Computed values

With HSE06 (relaxed in HSE06), we obtain for amorphous indium gallium oxide (1:5 In:Ga) with one O replaced by N (O site, d(Ga–O) = 1.80, 1.85, 1.95 Å in the defect-free cell) (remark: a learned potential made the glass; not checked against measurements, and a related check on crystals missed; one site in one model) a donor ionization energy (+/0) of 1.95 eV, a charge-state transition level (0/-) under the CBM of 0.89 eV, a charge-state transition level (+/-) referenced to the VBM of 1.79 eV, a charge-state transition level (+/0) referenced to the VBM of 1.26 eV and an acceptor ionization energy (0/-) of 2.33 eV.
Calculations on interstitial O in amorphous Ga-Zn oxide (Ga:Zn = 5:1) (at a site where it rests at charge 0 as a peroxide ion, with O bonded to Ga at 1.93 Å, Ga at 1.95 Å, and O bonded to Ga at 2.02 Å, Ga at 2.04 Å) with HSE (remark: a learned potential made the glass; not checked against measurements, and a related check on crystals missed; a single hole may be bound too weakly; one site in one model; includes a lasting rearrangement of the glass) yield a charge-state transition level (0/-) under the CBM of 1.47 eV, a charge-state transition level (-/2-) under the CBM of 2.04 eV, an acceptor ionization energy (0/-) of 1.85 eV and a charge-state transition level (-/2-) referenced to the VBM of 1.29 eV.
Calculations on H at an interstitial site in amorphous In-Zn oxide (In:Zn = 2:1 at. ratio) (168-atom model no. 8) with HSE (remark: a learned potential made the glass; not checked against measurements; the RPA puts such levels lower in energy; corrected for the glass's own relaxation) yield a position of the (+1/-1) defect level below the bottom of the conduction band (energetically most favourable site for each charge, hydride centres only at -1) of -1.34 eV and a trap depth below EC of the (+1/-1) level, with the energetically preferred site taken for each charge of -1.00 eV.
Calculations on oxygen vacancy in amorphous mixed In–Ga oxide, metal ratio In:Ga = 1:2 (averaged over sites) with DD-PBE0 (remark: a learned potential made the glass; not checked against measurements; some of its traps are shallow in r2SCAN, and may ionise in a larger cell) yield a charge-state transition level (2+/0) under the CBM of 0.49 eV, a position of the +2/0 charge-state transition below the conduction band bottom, once each charge state has taken any downhill hop of 0.33 eV and a (+2/0) level depth below EC, both charge states fixed at one site of 0.66 eV.
Calculations on O₂ as a molecular interstitial in an amorphous Ga₂O₃ matrix (at a void-edge site hosting molecular O₂ (S = 1) at q = 0, neither O coordinated to a metal) with HISS (remark: a learned potential made the glass; not checked against measurements, and a related check on crystals missed; one site in one model) yield a charge-state transition level (0/2-) under the CBM of 1.54 eV, a charge-state transition level (0/-) under the CBM of 1.49 eV and a charge-state transition level (-/2-) under the CBM of 1.58 eV.
With r²SCAN, we obtain for the F_O defect in a-In-Ga-Zn-O with a cation ratio of In:Ga:Zn = 2:2:1 (O site originally coordinated by Ga (1.93 Å), two In (2.09 and 2.15 Å) and Zn (2.15 Å)) (remark: a learned potential made the glass; not checked against measurements; one site in one model; includes a lasting rearrangement of the glass) a charge-state transition level (+/-) under the CBM of -0.87 eV.
With HSE06 (relaxed in HSE06), we obtain for Cl occupying the oxygen site in underdense a-InGaZnO₄ (ρ = 4.75 g cm⁻³) (O site with d(O–Ga) = 1.80 Å and d(O–Zn) = 1.91, 2.10 Å in the defect-free cell) (remark: a learned potential made the glass; not checked against measurements; one site in one model) a charge-state transition level (+/-) under the CBM of -0.36 eV.
Calculations on self-trapped holes (a peroxide at charge +2) in amorphous In2O3 (on atoms within a few Å of an O site at the top of the valence band, originally bonded to In at 2.05 Å, In at 2.07 Å, In at 2.08 Å) with HSE (remark: a learned potential made the glass; not checked against measurements, and a related check on crystals missed; a single hole may be bound too weakly; one site in one model; includes a lasting rearrangement of the glass) yield a charge-state transition level (2+/+) under the CBM of 0.82 eV, a donor ionization energy (+/0) of 1.36 eV, a charge-state transition level (2+/+) referenced to the VBM of 1.22 eV and a charge-state transition level (+/0) referenced to the VBM of 0.68 eV.